DFT results

When Fe2I8NaTl (C2/m, No. 12) is calculated with r2SCAN+U+rVV10, the calculated least direct gap is 1.39 eV and the calculated band gap with spin-orbit coupling is 1.26 eV. We ran DFT-HSE06 on GeO3Zn (Amm2, No. 38) and found that its calculated least direct gap is 3.35 eV and its calculated band gap with spin-orbit coupling is 3.35 eV. When BiBr6InSn (P-31c, No. 163) is calculated with DFT-HSE06, the calculated least direct gap is 2.05 eV, the calculated band gap with spin-orbit coupling is 1.23 eV and the calculated least direct gap with spin-orbit coupling is 1.23 eV. When BiNiO3 (P-1) is calculated with GW (G0W0 from r2SCAN), the calculated least direct gap is 1.22 eV, the distance between the two spins' valence tops is 0.09 eV, the distance between the two spins' conduction bottoms is 0.07 eV, the quasiparticle weight at valence top is 0.63 and the quasiparticle weight at conduction bottom is 0.72.